Task: estimate the B3LYP result for neutral P on the Al site (site 1 of 2) in AlGaP₂ (#25) (48-atom cell).
Answer: theoretical ε(lowest unoccupied) − ε(highest occupied) 1.171 eV

Q: What does DFT-LDA give for Ga at the Cd position (site 3 of 3) in Cd₃HgSeTe₃ (#1) (1 in 12)?
A: The theoretical ε(lowest unoccupied) − ε(highest occupied) is 0.000 eV.

Task: estimate the HSE result for Ir at the Cu position in stannite CdCu₂Se₄Sn (#121) (1 in 8) (remark: doubtful: the moment doesn't fit the electron count, so bands are partly filled on this k-mesh).
Answer: theoretical ε(lowest unoccupied) − ε(highest occupied) 0.000 eV, net spin magnetisation per cell 1.743 μB and max. atomic spin moment ms 0.950 μB

Task: estimate the GGA-PBEsol result for Ru substituting for S (site 2 of 3) in HfS3 (P21/m) (16.7% Ru) (remark: doubtful: the moment doesn't fit the electron count, so bands are partly filled on this k-mesh).
Answer: theoretical ε(lowest unoccupied) − ε(highest occupied) 0.000 eV

Q: What does DFT-LDA give for Te at the Cl position (site 2 of 3) in Cl₃N₃Ti (#2) (1 in 12)?
A: The theoretical ε(lowest unoccupied) − ε(highest occupied) is 0.304 eV.

Q: What does GGA-PBEsol give for Cl at the Se position (next to 2 Cd and 4 Mg) in Cd₄Mg₂S₃Se₃ (#10) (1 in 6)?
A: The theoretical ε(lowest unoccupied) − ε(highest occupied) is 0.000 eV.

Q: What does DFT-LDA give for Al₂Ga₆P₂Sb₅Si (#38) (far pair)?
A: The theoretical ε(lowest unoccupied) − ε(highest occupied) is 0.000 eV.

Task: estimate the HSE result for a neutral As vacancy defect (site 2 of 2) in AsIn₃PSb (#6) (24-atom cell).
Answer: theoretical ε(lowest unoccupied) − ε(highest occupied) 0.000 eV